[PET-OMat-S+D3(BJ) (machine-learned potential)] NpBr3 (P63/m): formation energy per atom = -1.56 eV per atom; vs observed: formation enthalpy -725 kJ/mol (hexagonal, 298 K)
[HLE17] Ni3Cu6Sn2Bi (P3m1): average DOS within approximately ±0.4 eV of the Fermi level = 0.347 states/eV per atom
[DD-RSH-CAM] C4H3F2N (Pbca): calculated band gap Eg = 6.78 eV
[PET-OMAD-S (machine-learned potential)] BeCd3S4 (I-42m): cell volume per atom = 21.5 A^3/atom
[MACE-MPA-0 (machine-learned potential)] MnRhNi6 (Fmmm): bulk modulus B = 193 GPa
[r2SCAN+D3(BJ)] CdTe (R-3m): bulk modulus B = 23 GPa; vs observed: CdTe (4-coordinated): bulk modulus 42 GPa
[DFT (PBEsol)] FePt2Co (Pmmm): bulk modulus B = 239 GPa
[r2SCAN meta-GGA] Hg2Cd3SSe4 (R3m), uniaxial strain ∥ [0001]: +1% (remark: doubtful: the gap is so narrow that the bands may be crossed or inverted): calculated band gap Eg = 0.07 eV
[DFT-LDA] Mg2ZnO3 (P21/m) (remark: doubtful: it includes the strain energy of another functional's geometry): formation energy per atom = -2.53 eV per atom
[r2SCAN+rVV10] Ir2YGe2 (P4/nmm): cell volume per atom = 17.6 A^3/atom
[SevenNet-l3i5 (machine-learned potential)] LiNbCl6 (R-3): bulk modulus B = 10 GPa
[HSE06 hybrid DFT] WNb2Si3C6 (P3m1) (remark: doubtful: it includes the strain energy of another functional's geometry): formation energy per atom = 0.04 eV per atom